Simulation summary

SiO2 (amorphous, ordinary density, from bond switching), one Cl2 molecule, at one cell's bottleneck, in a ring of 8 Si and 8 O atoms, centred 2.08 Å from the nearest atom of the undisturbed glass, closest contact Cl to O 2.68 Å | transition-state theory on r2SCAN+rVV10 (remark: not checked against measurements; the glass is a bond-switching model; may hold only below about 10^4 Pa; uncertain by an order of magnitude or more; a real film may be far more permeable) | log10 of the permeability in mol/(m s Pa) (that cell's, dilute gas, 25 °C) -42.9